First-principles data

When BCT-OZn (+1% biaxial strain in the (001) plane) is calculated with PET-OMAD-S (machine-learned potential), the strain energy is 1.013 meV/atom and the average in-plane stress (σxx + σyy)/2 (tensile > 0) is 1.329 GPa.
When O8TiZr3 (I-42m) (+1.5% biaxial strain in the (001) plane) is calculated with r2SCAN, the strain energy is 7.845 meV/atom and the average in-plane stress (σxx + σyy)/2 (tensile > 0) is 7.418 GPa.
We ran Tersoff (force field) on zinc-blende GaN (F-43m) (+2.4% uniaxial strain along [001], other dimensions held) and found that its strain energy is 5.734 meV/atom and its uniaxial stress (tension positive) is 6.647 GPa.
We ran PET-OMat-S (machine-learned potential) on PbSSnTe (R3m) (-1.2% biaxial strain in the (0001) plane) and found that its strain energy is 1.518 meV/atom and its average in-plane stress (σxx + σyy)/2 (tensile > 0) is -0.660 GPa.
When Ge4SiSn3 (P3m1) (-3.6% biaxial strain in the (11-20) plane, other dimensions held) is calculated with optB88-vdW, the strain energy is 29.43 meV/atom and the average in-plane stress (σxx + σyy)/2 (tensile > 0) is -4.968 GPa.
When cubic spinel Ge3N4 (+2% uniaxial strain along [110], other dimensions held) is calculated with PET-OMAD-S (machine-learned potential), the strain energy is 5.620 meV/atom and the uniaxial stress (tension positive) is 9.018 GPa.
When Mg14SbSn (Amm2) (-2.4% biaxial strain in the (001) plane) is calculated with PET-OMat-S (machine-learned potential), the strain energy is 6.059 meV/atom and the average in-plane stress (σxx + σyy)/2 (tensile > 0) is -1.821 GPa.
We ran PET-OMat-S (machine-learned potential) on Bi2LaLi (P4/nmm) (-0.75% uniaxial strain along [110]) and found that its strain energy is 0.447 meV/atom and its uniaxial stress (tension positive) is -0.680 GPa.
When InLiO2 (I41/amd) (+3% biaxial strain in the (001) plane, other dimensions held) is calculated with MACE-MPA-0+D3(BJ) (machine-learned potential), the strain energy is 17.47 meV/atom and the average in-plane stress (σxx + σyy)/2 (tensile > 0) is 7.740 GPa.
We ran PBEsol on Al5P3As2 (I-4m2) (-1.5% biaxial strain in the (110) plane) and found that its strain energy is 3.664 meV/atom and its average in-plane stress (σxx + σyy)/2 (tensile > 0) is -1.860 GPa.
When D023 Al3Hf (-2% uniaxial strain along [001]) is calculated with PET-OMat-S (machine-learned potential), the strain energy is 3.314 meV/atom and the uniaxial stress (tension positive) is -2.973 GPa.
We ran WC on an atomically thin sheet of BiGeSbTe4 (-1% biaxial strain in its plane) and found that its strain energy is 1.752 meV/atom and its avg. in-plane σ2D (tension > 0) is -1.157 N/m.